First-principles data

PBEsol gives LiInHf2O6 (lithium indium hafnium oxide) (R3) (ε_[0001] = +1%, uniaxial) a V/N of 12.1 A^3/atom.

PET-OMat-S+D3(BJ) (machine-learned potential) gives Ge3Si3N8 (P-6) (+1.5% (0001) biaxial strain) an energy relative to the unstrained structure of 7.225 meV/atom and a mean in-plane stress σ_∥ (positive = tensile) of 6.664 GPa.